Simulation summary

formula; space group; method; result
ordered ZnS0.25Te0.75; P3m1; r2SCAN+D3(BJ); atomic volume 25.8 Å^3/atom
ordered In0.6Al0.4As0.4Sb0.6; R3m; SOGGA11; calculated band-gap energy 0.00 eV